Simulation summary

Task: estimate the PBE0-D3(BJ)//ωB97X-D3(BJ) result for the gas-phase dissociative ionization e⁻ + SnH2(iPr) → SnH2 + iPr⁺ + 2 e⁻ (remark: not checked against measurements).
Answer: Eth (thermochemical, 0 K) 8.77 eV

Task: estimate the CCSD(T)//ωB97X-D3(BJ) result for dissociative electron capture by gaseous Co(CO)(NO) to form the Co(NO)⁻ anion and neutral CO (remark: not checked against measurements; some of this molecule's thresholds have a large triples correction).
Answer: Eth (thermochemical, 0 K) 0.72 eV

Task: estimate the PBE0-D3(BJ)//ωB97X-D3(BJ) result for the gas-phase dissociative ionization e⁻ + Zr(MeCp)(OMe) → Zr(MeCp) + OCH3⁺ (rearranged) + 2 e⁻ (remark: not checked against measurements; a ground state's spin is unsure).
Answer: Eth (thermochemical, 0 K) 12.31 eV

Task: estimate the CCSD(T)//ωB97X-D3(BJ) result for dissociative electron capture by gaseous GaH(OH) to form the GaH⁻ anion and neutral OH (remark: not checked against measurements).
Answer: Eth (thermochemical, 0 K) 2.81 eV

Task: estimate the ωB97M-V//ωB97X-D3(BJ) result for the gas-phase dissociative electron attachment e⁻ + SnMeCl3 → SnMeCl2 + Cl⁻ (remark: not checked against measurements).
Answer: Eth (thermochemical, 0 K) 0.20 eV

Q: What does PBE0-D3(BJ)//ωB97X-D3(BJ) give for the MoBr₂⁺ + CO + 2e⁻ channel in electron ionization of gas-phase MoBr₂(CO) (remark: not checked against measurements)?
A: The Eth (thermochemical, 0 K) is 9.68 eV.

Task: estimate the ωB97M-V//ωB97X-D3(BJ) result for the gas-phase dissociative ionization e⁻ + PHF → PH + F⁺ + 2 e⁻ (remark: not checked against measurements).
Answer: Eth (thermochemical, 0 K) 22.20 eV

Q: What does r2SCAN-D4//ωB97X-D3(BJ) give for the gas-phase dissociative electron attachment e⁻ + IrH(PF3)2 → IrH(PF3) + PF3⁻ (remark: not checked against measurements)?
A: The Eth (thermochemical, 0 K) is 2.32 eV.

Task: estimate the CCSD(T)//ωB97X-D3(BJ) result for the gas-phase ion-pair formation e⁻ + YHEt2 → YEt2⁺ + H⁻ + e⁻ (remark: not checked against measurements).
Answer: Eth (thermochemical, 0 K) 7.58 eV

Q: What does CCSD(T)//ωB97X-D3(BJ) give for the gas-phase dissociative ionization e⁻ + SiH3(NHtBu) → SiH3 + NHtBu⁺ (rearranged) + 2 e⁻ (remark: not checked against measurements)?
A: The Eth (thermochemical, 0 K) is 9.15 eV.

Task: estimate the r2SCAN-D4//ωB97X-D3(BJ) result for the gas-phase dissociative electron attachment e⁻ + SiHFClBr → SiHClBr⁻ + F (remark: not checked against measurements).
Answer: Eth (thermochemical, 0 K) 4.15 eV

Q: What does ωB97M-V//ωB97X-D3(BJ) give for the gas-phase ion-pair formation e⁻ + HNEt2 → NHEt⁺ (rearranged) + C2H5⁻ + e⁻ (parent molecule: diethylamine) (remark: not checked against measurements)?
A: The Eth (thermochemical, 0 K) is 8.97 eV.

Q: What does B2GP-PLYP-D3(BJ)//ωB97X-D3(BJ) give for the gas-phase dissociative ionization e⁻ + PdMe2 → PdMe + CH3⁺ + 2 e⁻ (remark: not checked against measurements)?
A: The Eth (thermochemical, 0 K) is 12.03 eV.

Task: estimate the B2GP-PLYP-D3(BJ)//ωB97X-D3(BJ) result for the Co(CO)⁻ + F dissociation channel of electron attachment to an isolated CoF(CO) molecule (remark: not checked against measurements).
Answer: Eth (thermochemical, 0 K) 4.99 eV

Task: estimate the r2SCAN-D4//ωB97X-D3(BJ) result for the gas-phase dissociative ionization e⁻ + AcOMe → CH3OC(O)CH2 + H⁺ + 2 e⁻ (parent molecule: methyl acetate).
Answer: Eth (thermochemical, 0 K) 17.56 eV

Task: estimate the PBE0-D3(BJ)//ωB97X-D3(BJ) result for the gas-phase ion-pair formation e⁻ + Mg(NH2)(OiPr) → Mg(NH2)⁻ + OiPr⁺ (rearranged) + e⁻ (remark: not checked against measurements).
Answer: Eth (thermochemical, 0 K) 8.54 eV

Task: estimate the B2GP-PLYP-D3(BJ)//ωB97X-D3(BJ) result for the gas-phase dissociative electron attachment e⁻ + RuCp(SiH3)(CO)2 → Ru(SiH3)(CO)2⁻ + Cp (remark: not checked against measurements).
Answer: Eth (thermochemical, 0 K) 2.54 eV

Task: estimate the r2SCAN-D4//ωB97X-D3(BJ) result for the gas-phase dissociative ionization e⁻ + InH2(OSiMe3) → InH2⁺ + OSiMe3 + 2 e⁻ (remark: not checked against measurements).
Answer: Eth (thermochemical, 0 K) 10.71 eV

Task: estimate the PBE0-D3(BJ)//ωB97X-D3(BJ) result for the gas-phase dissociative ionization e⁻ + SnH3(SiMe3) → SnH3 + SiMe3⁺ + 2 e⁻ (remark: not checked against measurements).
Answer: Eth (thermochemical, 0 K) 9.12 eV

Q: What does ωB97M-V//ωB97X-D3(BJ) give for the gas-phase dissociative ionization e⁻ + FeF(CO)4 → Fe(CO)4⁺ + F + 2 e⁻ (remark: not checked against measurements; a ground state's spin is unsure)?
A: The Eth (thermochemical, 0 K) is 10.92 eV.

Q: What does PBE0-D3(BJ)//ωB97X-D3(BJ) give for the gas-phase dissociative electron attachment e⁻ + InMe2(OSiMe3) → InMe(OSiMe3) + CH3⁻ (remark: not checked against measurements)?
A: The Eth (thermochemical, 0 K) is 2.61 eV.

Task: estimate the r2SCAN-D4//ωB97X-D3(BJ) result for the gas-phase ion-pair formation e⁻ + Ru(PhEt)(dmbd) → Ru(dmbd)⁻ + PhEt⁺ + e⁻ (PhEt: ethylbenzene, dmbd: 2,3-dimethylbutadiene) (remark: not checked against measurements).
Answer: Eth (thermochemical, 0 K) 11.16 eV

Q: What does ωB97M-V//ωB97X-D3(BJ) give for the gas-phase dissociative electron attachment e⁻ + GaMe2F → GaMeF + CH3⁻ (remark: not checked against measurements)?
A: The Eth (thermochemical, 0 K) is 3.15 eV.

Task: estimate the CCSD(T)//ωB97X-D3(BJ) result for the electron-attachment-induced cleavage of vapor-phase NbF₃ into neutral NbF₂ and the atomic fluorine anion (remark: not checked against measurements; a ground state's spin is unsure).
Answer: Eth (thermochemical, 0 K) 2.32 eV